r²SCAN run on V4CrPt5 (P4/mmm, #123) finished: total magnetic moment per atom = 0.00 Bohr magnetons per atom
r2SCAN+U run on Na2Li2MnO4 (C2/m) finished: total magnetic moment per atom = 0.33 Bohr magnetons per atom
r²SCAN run on RbCoH3 (P63/mmc, #194) finished: total magnetic moment per atom = 0.00 Bohr magnetons per atom
r²SCAN run on Sr2InZrS5 (Cmc21) finished: total magnetic moment per atom = 0.00 Bohr magnetons per atom
r²SCAN run on Sr5Ca2Zn (Pbam, #55) finished: total magnetic moment per atom = 0.00 Bohr magnetons per atom
r²SCAN run on Ti4Ni2Pd3 (C2/m, #12) finished: total magnetic moment per atom = 0.27 Bohr magnetons per atom
r²SCAN run on Ir2VTe6 (C2/m, #12) finished: total magnetic moment per atom = 0.00 Bohr magnetons per atom
r²SCAN run on YIrO4 (P21/c, #14) finished: total magnetic moment per atom = 0.00 Bohr magnetons per atom
r²SCAN run on V6NiAu (Pm-3, #200) finished: total magnetic moment per atom = 0.00 Bohr magnetons per atom
r²SCAN run on Y2FeIr4B4 (Fmmm, #69) finished: total magnetic moment per atom = 0.00 Bohr magnetons per atom
r²SCAN run on NiGaS2 (I212121, #24) finished: total magnetic moment per atom = 0.25 Bohr magnetons per atom
r2SCAN+rVV10 run on Yb(O2)F2 (C2/m, #12) finished: total magnetic moment per atom = 0.00 Bohr magnetons per atom